Computed values

In-Ga-O in the amorphous phase (In:Ga at. ratio 1:5), Ga atom (bonded to 5 O; 2.98 Å from the defect) at an O vacancy (charge +2; the missing O was bonded to 3 Ga; nearest metals Ga at 2.0 Å, Ga at 2.0 Å, Ga at 2.3 Å, Ga at 2.8 Å and Ga at 3.0 Å) by HSE06 on r2SCAN geometries (remark: such values missed their lab check; a learned potential made the glass) => quadrupole coupling C_Q of ⁷¹Ga -13.5 MHz
In-Ga-O in the amorphous phase (In:Ga at. ratio 1:1), Ga atom (bonded to 4 O at 1.83 to 1.88 Å) (the 3rd highest in coupling of 3 such), sample 8, generated by quenching, no defect introduced by r2SCAN (remark: such values missed their lab check; a learned potential made the glass) => quadrupole coupling C_Q of ⁷¹Ga -17.8 MHz, field-gradient asymmetry η 0.75
amorphous multicomponent oxide with In, Ga and Zn cations in a mole ratio of 1:4:1, Ga atom (bonded to 4 O; 2.82 Å from the defect) at an O vacancy holding two H (charge 0; as two H on metals; the missing O was bonded to 2 Ga and 1 Zn; nearest metals Ga at 1.8 Å, Ga at 2.4 Å, Zn at 2.6 Å, Ga at 3.0 Å and Ga at 3.6 Å) by LAK on r2SCAN geometries (remark: such values missed their lab check; a learned potential made the glass; includes a lasting rearrangement of the glass) => quadrupole coupling C_Q of ⁷¹Ga -16.2 MHz
Ga-Zn-O in the amorphous phase (Ga:Zn at. ratio 2:1), Ga atom (bonded to 4 O; 3.50 Å from the defect) at an O vacancy (charge 0; the missing O was bonded to 3 Ga; nearest metals Ga at 1.4 Å, Ga at 1.9 Å, Ga at 2.7 Å, Zn at 3.2 Å and Ga at 3.5 Å) by r2SCAN (remark: such values missed their lab check; a learned potential made the glass) => quadrupole coupling C_Q of ⁷¹Ga 9.6 MHz, field-gradient asymmetry η 0.52
Ga-Zn-O in the amorphous phase (Ga:Zn at. ratio 5:1), Ga atom (bonded to 5 O at 1.83 to 2.05 Å) (the lower in coupling of 2 such), sample 8, generated by quenching, no defect introduced by r2SCAN (remark: such values missed their lab check; a learned potential made the glass) => quadrupole coupling C_Q of ⁷¹Ga -19.8 MHz, field-gradient asymmetry η 0.20
amorphous multicomponent oxide with In, Ga and Zn cations in a mole ratio of 1:2:1, Ga atom (bonded to 4 O; to 5 O without the defect; 2.30 Å from the defect) at an O vacancy (charge +2; the missing O was bonded to 2 Ga and 1 Zn; nearest metals Zn at 2.1 Å, Ga at 2.3 Å, Ga at 2.9 Å, Ga at 3.0 Å and Zn at 3.7 Å) by r2SCAN (remark: such values missed their lab check; a learned potential made the glass) => quadrupole coupling C_Q of ⁷¹Ga 19.9 MHz, field-gradient asymmetry η 0.02
amorphous Ga2O3, Ga atom (bonded to 4 O; 1.45 Å from the defect) at an O vacancy (charge +2; the missing O was bonded to 3 Ga; nearest metals Ga at 1.4 Å, Ga at 2.0 Å, Ga at 2.3 Å, Ga at 2.7 Å and Ga at 3.3 Å) by HSE06 on r2SCAN geometries (remark: such values missed their lab check; a learned potential made the glass) => quadrupole coupling C_Q of ⁷¹Ga -16.9 MHz
amorphous In-Ga-Zn oxide (In:Ga:Zn = 1:3:6), Ga atom (bonded to 4 O; 2.63 Å from the defect) at interstitial H (charge -1; as a hydroxyl; nearest metals Zn at 2.4 Å, Zn at 2.4 Å, Ga at 2.6 Å, In at 2.7 Å and Ga at 3.0 Å) by HSE06 on r2SCAN geometries (remark: such values missed their lab check; a learned potential made the glass; metals trap two of the electrons, and in HSE06 such forms are almost never as stable as charge +1; includes a lasting rearrangement of the glass) => quadrupole coupling C_Q of ⁷¹Ga -6.3 MHz
Ga-Zn-O in the amorphous phase (Ga:Zn at. ratio 1:1), Ga atom (with a share of the trapped electrons; neighbours O at 1.89 and 1.96 Å; H at 1.64 Å; nearest metal Ga at 2.49 Å; 1.23 Å from the defect) at an O vacancy holding one H (charge -1; as H on metal; the missing O was bonded to 2 Ga and 1 Zn; nearest metals Ga at 1.2 Å, Ga at 1.8 Å, Zn at 2.1 Å, Ga at 3.4 Å and Ga at 3.7 Å) by r2SCAN (remark: such values missed their lab check; a learned potential made the glass; metals trap two of the electrons) => quadrupole coupling C_Q of ⁷¹Ga 19.1 MHz, field-gradient asymmetry η 0.70
In-Ga-O in the amorphous phase (In:Ga at. ratio 3:1), Ga atom (bonded to 4 O; to 6 O without the defect; 2.04 Å from the defect) at an O vacancy (charge +2; the missing O was bonded to 2 In and 1 Ga; nearest metals Ga at 2.0 Å, In at 2.5 Å, In at 3.0 Å, In at 3.2 Å and Ga at 3.4 Å) by HSE06 on r2SCAN geometries (remark: such values missed their lab check; a learned potential made the glass; includes a lasting rearrangement of the glass; the sign means little, as η is near 1) => quadrupole coupling C_Q of ⁷¹Ga -19.5 MHz
amorphous multicomponent oxide with In, Ga and Zn cations in a mole ratio of 2:3:1, Ga atom (neighbours O at 1.86, 1.89, 2.01 and 2.17 Å; H at 1.62 Å; nearest metal In at 3.28 Å; 1.62 Å from the defect) at an O vacancy holding one H (charge -1; as H on metal; the missing O was bonded to 2 In and 2 Ga; nearest metals Ga at 1.8 Å, In at 2.4 Å, Ga at 2.5 Å, In at 3.1 Å and In at 3.3 Å) by HSE06 on r2SCAN geometries (remark: such values missed their lab check; a learned potential made the glass; it may ionize in a larger cell; metals trap two of the electrons, and in HSE06 such forms are almost never as stable as charge +1) => quadrupole coupling C_Q of ⁷¹Ga -23.1 MHz, field-gradient asymmetry η 0.54
amorphous In-Ga oxide (In:Ga = 2:1), Ga atom (bonded to 5 O; 2.91 Å from the defect) at interstitial H (charge -1; as H on metal; nearest metals Ga at 1.8 Å, In at 1.9 Å, Ga at 2.5 Å, Ga at 2.9 Å and Ga at 3.1 Å) by LAK on r2SCAN geometries (remark: such values missed their lab check; a learned potential made the glass; usually not the lowest form at this charge) => quadrupole coupling C_Q of ⁷¹Ga -12.4 MHz
amorphous multicomponent oxide with In, Ga and Zn cations in a mole ratio of 3:2:1, Ga atom (bonded to 4 O; 3.00 Å from the defect) at interstitial H (charge -1; as H on metal; nearest metals Zn at 1.8 Å, In at 1.9 Å, Ga at 2.6 Å, Ga at 3.0 Å and In at 3.0 Å) by r2SCAN (remark: such values missed their lab check; a learned potential made the glass; usually not the lowest form at this charge) => quadrupole coupling C_Q of ⁷¹Ga -8.7 MHz, field-gradient asymmetry η 0.88
amorphous form of InGaZnO4, Ga atom (bonded to 5 O; 3.96 Å from the defect) at an O vacancy with one H 4.0 Å away (charge -1; as H on metal; the missing O was bonded to 1 In, 1 Ga and 1 Zn; the metals nearest to the vacant site are Ga at 1.4 Å, In at 1.7 Å, Zn at 2.2 Å, Zn at 3.3 Å and In at 3.5 Å) by r2SCAN (remark: such values missed their lab check; a learned potential made the glass; metals trap two of the electrons, and in HSE06 such forms are almost never as stable as charge +1) => quadrupole coupling C_Q of ⁷¹Ga -9.9 MHz, field-gradient asymmetry η 0.41
amorphous multicomponent oxide with In, Ga and Zn cations in a mole ratio of 2:1:2, Ga atom (bonded to 5 O; 3.89 Å from the defect) at an O vacancy (charge 0; the missing O was bonded to 2 In and 1 Zn; nearest metals In at 1.9 Å, Zn at 2.3 Å, Zn at 2.6 Å, In at 2.7 Å and Zn at 3.2 Å) by LAK on r2SCAN geometries (remark: such values missed their lab check; a learned potential made the glass; it may ionize in a larger cell) => quadrupole coupling C_Q of ⁷¹Ga -18.5 MHz
In-Ga-O in the amorphous phase (In:Ga at. ratio 1:2), Ga atom (bonded to 4 O at 1.80 to 1.91 Å) (the highest in coupling of 3 such), sample 7, generated by quenching, no defect introduced by HSE06 on r2SCAN geometries (remark: such values missed their lab check; a learned potential made the glass) => quadrupole coupling C_Q of ⁷¹Ga 16.9 MHz
Ga-Zn-O in the amorphous phase (Ga:Zn at. ratio 1:2), Ga atom (bonded to 4 O; 3.89 Å from the defect) at interstitial H (charge -1; as H on metal; nearest metals Ga at 1.6 Å, Zn at 2.9 Å, Zn at 3.1 Å, Ga at 3.2 Å and Zn at 3.4 Å) by HSE06 on r2SCAN geometries (remark: such values missed their lab check; a learned potential made the glass; usually not the lowest form at this charge) => quadrupole coupling C_Q of ⁷¹Ga 21.8 MHz
amorphous In-Ga-Zn oxide (In:Ga:Zn = 1:1:2), Ga atom (bonded to 4 O at 1.80 to 1.89 Å) (the highest in coupling of 3 such), defect-free, quenched sample 8 by HSE06 on r2SCAN geometries (remark: such values missed their lab check; a learned potential made the glass) => quadrupole coupling C_Q of ⁷¹Ga 20.6 MHz